DFT (PBEsol) gives Ti2Rh3Ga in C2/m a B_0 of 214 GPa.
DFT (r2SCAN) predicts that B4 Cs1 O6 in R3̄ has a calculated density of 3.14 g/cm3, an energy above the convex hull of competing phases of 79 meV atom⁻¹ and a cohesive energy of the solid of 6.30 eV atom⁻¹.